TiMnRuIr [F-43m] was studied in r2SCAN meta-GGA, where its volume equals 14 Å³/atom.

Mg8In2Sb [C2/m] was studied in r2SCAN meta-GGA, where its volume equals 23 Å³/atom.

Within r2SCAN meta-GGA, monoclinic La₅Pt₂Ge₅ [C2/m] is found to have a volume of 25 Å³/atom.

orthorhombic Rh₃B₂ [Fdd2] was studied in r2SCAN meta-GGA, where its volume equals 12 Å³/atom.

Within r2SCAN meta-GGA, monoclinic Pt₂AuGa₄ [C2/m] is found to have a volume of 18 Å³/atom.

Within r2SCAN+rVV10, orthorhombic Ca₂SiTe₄ [Pnma] is found to have a volume of 35 Å³/atom.

monoclinic In₂CrF₅ [C2/m] was studied in r2SCAN+U+rVV10, where its volume equals 17 Å³/atom.

monoclinic LiCeNp₂Se₄ [P2/m] was studied in r2SCAN meta-GGA, where its volume equals 26 Å³/atom.